Simulation summary

Q: What does r2SCAN meta-GGA give for an added carbon atom in amorphous W2C (mean over cells) (remark: not checked against measurements; an unconverged hop may be higher; exchange with the host's own atoms wasn't searched, and may be easier; a learned potential made the glass)?
A: The zero-point correction to the activation energy of diffusion is -0.03 eV.

Task: estimate the r2SCAN meta-GGA result for an added carbon atom in amorphous WN (mean over cells) (remark: not checked against measurements; a most stable site has a host atom moved to another place, and a lower one may have been missed; a lower path may have been missed; a cell of the glass isn't fully settled; the settled glass's own saddles weren't calculated, which makes the barrier unsure; an unconverged hop may be higher; a learned potential made the glass).
Answer: zero-point correction to the activation energy of diffusion -0.03 eV